When PtI2Br (#15) is calculated with r2SCANh (remark: doubtful: it includes the strain energy of another functional's geometry), the E_mix (ref. PtI3 and PtBr3, both C2/c) is 25.78 meV per atom.